formula, symmetry, theory, minimum optical phonon frequency ω_min at the Γ point (imaginary modes negative) [cm⁻¹]
Ga3AlSe4Te2, "Cm, no. 8", PET-OMAD-S+D3(BJ) (machine-learned potential), 38.38